the reaction N2H4* → NH2NH* + H* on Rh(111) precovered with 1.9 (MeCp) per nm² (1.57 nm² cell) was studied in r²SCAN+rVV10//rev-vdW-DF2 (remark: the same calculation in rev-vdW-DF2 missed its lab check on clean surfaces' barriers; the slab's lower magnetic state isn't used; the clean surface's cell may differ in width), where its difference in gas-referenced transition-state energy between the covered and clean surfaces (covered − clean) equals 0.32 eV.